DFT results

The (0001) surface of Pt2Te [P63/mmc] (13.0 Å film) was studied in r2SCAN+SOC, where its workfunction equals 4.90 eV.

Within HSE06, the (0 1 0) surface plane of intermetallic Ca2Bi3 [C2/m] (9.0 Å thick) is found to have a workfunction of 2.23 eV.

A (110) film of ThSe (about 10 Å thick, with Y for the outermost Th) was studied in v2-sregTM, where its workfunction equals 2.32 eV.

The (010) surface of ScTi2N2 [Immm] (10.3 Å film) was studied in GGA-PBEsol, where its workfunction equals 3.11 eV.

The (110) surface of MgZrCo [Cmcm] (12.4 Å film) was studied in HSE06, where its workfunction equals 2.78 eV.

The (0 1 0) surface plane of intermetallic NbV2W3Mo6 [Cmmm] (4.7 Å thick) was studied in r²SCAN, where its workfunction equals 3.97 eV.

Within HSE06, the (1 0 0) surface plane of scandium zirconium oxide (Sc6Zr2O) [C2/m] (17.4 Å thick) is found to have a workfunction of 3.39 eV.

Within SCAN+rVV10, the (1 0 1) surface plane of intermetallic NbPd [P4/mmm] (9.2 Å thick) is found to have a workfunction of 4.75 eV.

The (101) surface of Sc4HfPd5 [P4/mmm] (12.8 Å film) was studied in HSEsol, where its workfunction equals 3.74 eV.

The (1 1 0) surface plane of intermetallic Ir2Co2NiAl5 [P2/m] (5.3 Å thick) was studied in BEEF-vdW, where its workfunction equals 4.68 eV.

Within r2SCAN+D3(BJ)-ATM, a free-standing 2D crystal of HfZrS2Te2 [P2/m] (2 monolayers) is found to have a workfunction of 5.11 eV.

Within LDA, a (001) thin film of intermetallic TaMo (~11 Å thick ({110} of the parent cubic lattice), outermost Ta replaced by W) is found to have a workfunction of 4.87 eV.

Within HSE06, a free-standing 2D crystal of NbW4S5Se5 (remark: doubtful) is found to have a workfunction of 5.76 eV.

Within vdW-DF2, the (10-10) surface plane of intermetallic ScZrIn [P6_3/mmc] (13.0 Å thick) is found to have a workfunction of 3.87 eV.

The (1 0 0) surface plane of ytterbium iron germanide (YbFe4Ge2) [P4_2/mnm] (7.1 Å thick) was studied in r²SCAN (remark: doubtful), where its workfunction equals 4.52 eV.

The (10-10) surface plane of intermetallic LuPtSn [P-62m] (6.4 Å thick) was studied in r²SCAN, where its workfunction equals 3.56 eV.

Within r²SCAN, the (110) surface of Mg5La2Y [I4/mmm] (5.2 Å film) is found to have a workfunction of 3.40 eV.

Bi on the Te site (next to 3 Hf) in a sheet of Hf2TiSe2Te4 (substituted fraction x = 1/12) was studied in HSE06, where its workfunction equals 5.07 eV.

The (0001) surface plane of hcp Ca [P6_3/mmc] (12.8 Å thick) was studied in GGA-PBEsol, where its workfunction equals 3.10 eV. As measured, Ca (Fm-3m) has a work function of 2.9 eV (photoelectric, photocathode table).

A (11-20) thin film of intermetallic PdAuCuSn2 (thickness ≈ 9 Å, indices referred to the ordered cell, Bi substituted for the outermost Sn) was studied in r²SCAN, where its workfunction equals 4.37 eV.

Within vdW-DF3-opt2, the (0 1 0) surface plane of magnesium hafnium zirconium nitride (Mg2HfZr3N6) [C2/m] (14.3 Å thick) is found to have a workfunction of 3.26 eV.

Within r²SCAN, a (111) thin film of intermetallic TiRh3 (thickness ≈ 13 Å, Ir substituted for the outermost Rh) is found to have a workfunction of 5.01 eV.

The (1 1 0) surface plane of titanium selenide (Ti3Se) [I-4] (14.2 Å thick) was studied in BEEF-vdW, where its workfunction equals 3.47 eV.

Within rVV10, a free-standing 2D crystal of vanadium chromium selenide (V3CrSe8) [R-3m] (2 monolayers) is found to have a workfunction of 5.34 eV.